Calculated properties

r2SCAN-L run on Nb7C3N4 (P-6m2, hexagonal), phosphorus incorporated on the nitrogen sublattice (P_N) (site 2 of 2), 8.33% P finished: density of states within about 0.4 eV of the Fermi level = 0.494 states/eV per atom
r²SCAN run on ordered SrPdSi0.5Ge2.5 (Amm2, orthorhombic) finished: density of states within about 0.4 eV of the Fermi level = 0.329 states/eV per atom, energy of mixing from SrPdSi3 and SrPdGe3 in the I4mm structure = 2.300 meV/atom
r²SCAN run on CaInGe (P6_3/mmc, hexagonal) finished: density of states within about 0.4 eV of the Fermi level = 0.188 states/eV per atom
PBEsol run on Sr2Au2Ge3 (P2_1/m, monoclinic), silicon incorporated on the germanium sublattice (Si_Ge) (9-fold site), 1 in 12 finished: density of states within about 0.4 eV of the Fermi level = 0.340 states/eV per atom
r2SCAN+SOC run on Hf2AlGe4 (P-4m2) finished: density of states within about 0.4 eV of the Fermi level = 0.258 states/eV per atom
HSE06 run on YPdGe2 (C2/m) finished: density of states within about 0.4 eV of the Fermi level = 0.281 states/eV per atom
TASK run on γ-vanadium dihydride, neutral oxygen interstitial defect (O_i), 24-atom cell finished: density of states within about 0.4 eV of the Fermi level = 0.383 states/eV per atom, spin polarisation near the Fermi level = 39.62 %, net spin moment of the cell = 12 μB, largest spin moment on one atom = 1.525 μB
HSE06 run on BaZn6Si2 (P4/mmm, tetragonal), mercury incorporated on the zinc sublattice (Hg_Zn) (12-fold site), 1 in 24 (remark: doubtful) finished: density of states within about 0.4 eV of the Fermi level = 0.233 states/eV per atom
HSE06 run on Ru15Rh (Amm2, orthorhombic) finished: density of states within about 0.4 eV of the Fermi level = 0.658 states/eV per atom
r²SCAN run on Cr5S8 (C2/m, monoclinic), neutral nitrogen interstitial defect (N_i), 26-atom cell (remark: not the ground state; doubtful: the cells may be in different spin or electronic states, so their differences needn't come from the stated change) finished: density of states within about 0.4 eV of the Fermi level = 0.253 states/eV per atom, spin polarisation near the Fermi level = 84.43 %
OFR2 run on YAlSn2 (P4/mmm), neutral Al-on-Sn antisite, 32-atom cell finished: density of states within about 0.4 eV of the Fermi level = 0.473 states/eV per atom
HSE06 run on La2Pd4InAl (P-3m1), Sn substituting for In, 1 in 4 finished: density of states within about 0.4 eV of the Fermi level = 0.409 states/eV per atom
HSEsol run on cubic Laves phase ZrMo2 finished: density of states within about 0.4 eV of the Fermi level = 0.409 states/eV per atom
HSE06 run on MgRh2 (Fd-3m, cubic), lead incorporated on the magnesium sublattice (Pb_Mg), 6.25% Pb finished: density of states within about 0.4 eV of the Fermi level = 0.565 states/eV per atom
r2SCAN+rVV10 run on Fe6IrGa (R-3m, rhombohedral) finished: density of states within about 0.4 eV of the Fermi level = 0.480 states/eV per atom, spin polarisation near the Fermi level = -25.90 %, largest spin moment on one atom = 3.007 μB
r2SCAN+SOC run on La3Cu (Pnma), Sr substituting for La (15-fold site), 1 in 24 finished: density of states within about 0.4 eV of the Fermi level = 1.182 states/eV per atom